Computed values

GeTe (Pnma)
functional: r2SCAN with spin–orbit coupling
remark: The undoped crystal's own electrons and holes change the coefficient by 10 μV/K or more up to 10¹⁹ per cm³ at 600 K and up to 10²⁰ at 900 K, and the second set's often at heavier doping and lower temperature too. Those values, of which some even have their sign reversed, hang on the gap, and on giving electrons and holes the same relaxation time. r2SCAN usually makes a gap too narrow. HSE06 gives these bands a gap of 0.48 eV
undoped Seebeck coefficient (a, 300 K): -570 μV/K
undoped Seebeck coefficient (a, 600 K): -387 μV/K
undoped Seebeck coefficient (a, 900 K): -320 μV/K
undoped Seebeck coefficient (b, 300 K): 419 μV/K
undoped Seebeck coefficient (b, 600 K): 304 μV/K
undoped Seebeck coefficient (b, 900 K): 260 μV/K

Na2YbCdSb2 (No. 26)
functional: r2SCAN with spin–orbit coupling
remark: The undoped crystal's own electrons and holes change the coefficient by 10 μV/K or more up to 10²¹ per cm³ at 300 K, up to 10²¹ at 600 K and up to 10²¹ at 900 K, and the second set's often at heavier doping and lower temperature too. Those values, of which some even have their sign reversed, hang on the overlap, and on giving electrons and holes the same relaxation time. r2SCAN can close a real gap. HSE06 gives these bands a gap of 0.68 eV; The holes are so heavy that they may hop rather than move in bands, which the calculation assumes
undoped Seebeck coefficient (300 K): -122 μV/K
undoped Seebeck coefficient (600 K): -116 μV/K
undoped Seebeck coefficient (900 K): -114 μV/K